First-principles data

rev-vdW-DF2//r2SCAN+rVV10 predicts that the reaction PH3(g) → PH2* + H* (dissociative adsorption; PH2 goes to the Si atom and H to the Ge atom) at neighbouring atoms of two dimers in one row (bare Si and bare Ge) on clean Si(001)-(2×1) (slab model with a 2.36 nm² lateral cell) (remark: r2SCAN+rVV10 missed its lab check on barriers; a state with two lone dangling bonds may have a lower, spin-polarized form) has an Ea (relative to the adsorbed state) of 0.60 eV, a transition state energy with respect to the isolated reactants of -0.51 eV and an activation energy of the reverse reaction of 0.82 eV.
transition-state theory on optB88-vdW//r2SCAN+rVV10 predicts that the reaction O-H* + AlCl3 → O-AlCl2* + HCl at a full inhibitor layer of (dimethylamino)trimethylsilane (bound by SiMe3(NMe2) + H* → SiC3H9* + C2H7N; 0.7 per nm²) on methylated amorphous SiO2 (a model of SiOCH), with 2.8 Si-CH3 and 1.4 OH per nm² (1.45 nm² cell, gas at 10 Pa) (remark: not checked against measurements; from a constrained structure, not a true saddle; one patch of a glass that a learned potential made; the slab may have a lower form; with estimated vibrations) has a lg(r_net / s⁻¹) per site, competing pathways excluded, T = 150 °C of -6.9, a lg(r_net / s⁻¹) per site, competing pathways excluded, T = 250 °C of -5.3 and a lg(r_net / s⁻¹) per site, competing pathways excluded, T = 350 °C of -4.5.
a mean-field microkinetic model on optB88-vdW//rev-vdW-DF2 (worse than guessing on published processes) gives thermal ALD of Ru on Ru(0001) from Ru(N,N'-dimethylacetamidinate)2(CO)2, followed by O2 (doses: 10 Pa for 2 s then 100 Pa for 10 s, with 5 s purges, Me-amd: N,N'-dimethylacetamidinate) (remark: this model missed its lab check; the model has no sink for the precursor's carbon, so any that stays limits growth) a bottom of the ALD process temperature window, scan of 50–400 °C of 225 °C.
r2SCAN-D4//ωB97X-D3(BJ) (ωB97X-V for some structures) gives gas-phase abstraction from Ni(dmap)2 by atomic H to form Ni(CH3N(CH3)CHCH(CH3)O)(dmap) and H2 (dmap: 1-dimethylamino-2-propoxide) (remark: the same calculation in ωB97M-V missed its lab check on transition metals' reaction enthalpies; spin-contaminated) a molar reaction enthalpy ΔrH at T = 298 K of -86.7 kJ/mol.
optB88-vdW//PBE0-D3(BJ) predicts that the gas-phase reaction CH3C(CH3)NC(CH3)O → CH3C(CH3)NCO + CH3 has an enthalpy change for the reaction at 298 K of 282.5 kJ/mol.
HSE06 predicts that the nitrogen self-interstitial (N_i) in β-Si3N4 (P6_3/m) (charge +2, spin 1/2, about Cs symmetry, nucleus: N with 1 N at 1.17 Å and 1 Si at 1.74 Å, part of the defect and with the most spin) has an isotropic part of the nitrogen-14 hyperfine tensor of 30.9 MHz, an axial part b of the ¹⁴N hyperfine interaction (A∥ = a_iso + 2b) of 33.6 MHz, a CQ(¹⁴N) of 4.37 MHz, an asymmetry parameter of the electric-field-gradient (EFG) tensor of 0.05, a spin density integrated over the atom's Voronoi cell of 0.594 electrons and an atomic s spin population ρs (PAW sphere) of 0.018 electrons.
RPBE predicts that CO adsorbed on bare Ni(111) (coverage 1.20 per nm², intact) (remark: the same calculation in r2SCAN+rVV10 missed its lab check) has an E_slab+ads − E_slab − E_ads,free of -1.50 eV.
ωB97M-V//ωB97X-D3(BJ) gives the gas-phase dissociative ionization e⁻ + In(CH2tBu)Cl2 → InCl2 + CH2tBu⁺ (rearranged) + 2 e⁻ (remark: not checked against measurements) a thermodynamic threshold energy at 0 K of 9.06 eV.
ωB97X-D3(BJ) predicts that gaseous ZnHI (name: hydridoiodozinc) has a vibrational wavenumber in the harmonic approximation (mode 1 out of 4, lowest first) of 274 cm⁻¹, a vibrational wavenumber in the harmonic approximation (mode 2 out of 4, lowest first) of 422 cm⁻¹, a vibrational wavenumber in the harmonic approximation (mode 3 out of 4, lowest first) of 423 cm⁻¹ and a vibrational wavenumber in the harmonic approximation (mode 4 out of 4, lowest first) of 1975 cm⁻¹.
PBEsol gives antipolar Hf0.5Zr0.5O2 (orthorhombic, Pbca, No. 61) with cation-site occupancies of 6.25% La and 6.25% Ga and a compensating O-site vacancy fraction of 3.12% (0 GPa, Hf14Zr14La2Ga2O62 quasirandom supercell, single configuration) (remark: not checked against measurements) a relative energy with respect to the ferroelectric Pca2_1 phase of -1.0 meV per formula unit.
B2GP-PLYP-D3(BJ)//ωB97X-D3(BJ) predicts that gaseous PtI2 (name: platinum diiodide) (remark: not checked against measurements; the ion may have a lower form) has an adiabatic IP of 9.04 eV.
LDA predicts that w-Ga0.75Sc0.25N:La with La at 2.08% of cation sites (stress-free, single Ga35Sc12LaN48 special quasirandom structure, collective polarization reversal through the hexagonal-BN-like intermediate) (remark: the same calculation in r2SCAN+rVV10 missed its lab check; real films switch at far lower fields) has a forward intrinsic coercive field (maximum-slope estimate from the switching path) of 24.5 MV/cm and an Ec,int from the path's maximum slope, backward direction of 24.3 MV/cm.